Task: estimate the r²SCAN + harmonic transition-state theory result for a near-interface Si dangling bond with three Si back-bonds at SiO2/Si(001) in model 3 (0.8 Å into the Si from interface 2, total charge 0, reaction: Si• + HF → Si-F + H) (remark: one path at one site in one model; the released atom ends up bonded, not free; only H's modes are counted; no tunnelling; not checked against measurements).
Answer: k_H/k_D for the forward reaction at 125 °C 4.9 and k_H/k_D for the forward reaction at 400 °C 2.7